{"formula": "Si0.5Ge0.5(100)-(2×1), with one H on each dimer atom, then modified (H replaced by Cl: 6.5 per nm²)", "case": "recoil ejection of SiCl from the surface, kick along the outward normal to the group SiCl as a whole, which has 3 Si-Ge bonds to the surface and whose Si lies 2.03 Å below the highest atom, 1.22 nm² cell at 0 K, one trajectory after a recoil of 7.543 eV", "xc": "r²SCAN molecular dynamics", "magnetic moment within the SiCl's atomic spheres (at 129.03 fs) [μB]": 0.19, "magnetic moment within the SiCl's atomic spheres (at 159.54 fs) [μB]": 0.18, "magnetic moment within the SiCl's atomic spheres (at 194.42 fs) [μB]": 0.25}
{"formula": "amorphous Ga-Zn oxide (Ga:Zn = 1:1)", "case": "Ga atom (neighbours O at 1.82, 1.90, 1.98 and 2.25 Å; H at 1.67 Å; nearest metal Zn at 2.87 Å; 1.67 Å from the defect) at an O vacancy holding two H (charge 0; as two H on metals; the missing O was bonded to 2 Ga and 1 Zn; nearest metals Ga at 1.8 Å, Zn at 2.0 Å, Zn at 3.0 Å, Zn at 3.1 Å and Ga at 3.2 Å)", "xc": "LAK ΔSCF on r²SCAN geometries", "remark": "not checked against measurements; a learned potential made the glass; includes a lasting rearrangement of the glass", "core-level Ga 2p binding-energy shift (relative to its element's mean in the defect-free film) [eV]": 0.41}